Computed values

Crystal	Space group	Theory	Shear modulus [GPa]	Young's modulus [GPa]
Ge3TeSe2	Cm	r²SCAN+rVV10	25	61
Zn3(BO3)2	P-1	r²SCAN	33	86
Ca2MnTaO6	P21/m	r²SCAN	85	217
Fe2CoB2	Cmmm	r²SCAN	146	352